Crystal & System & Theory & Shortest bond from adsorbate O to surface Ti [Å] \\
\hline
O2 adsorbed on bare TiN(111), ending in Ti & coverage 1.08 per nm², reacted: split into 2 × O (on Ti), 1 O-O bond opened & vdW-DF2 & 1.99 \\